Simulation summary

We ran r2SCAN+D3(BJ)-ATM+SOC on S-site Br (site 1 of 4) in Ga8TeSe3S4 (No. 6) (substituted fraction x = 1/8) (remark: doubtful: it includes the strain energy of another functional's geometry) and found that its substitution energy is 1.3 eV.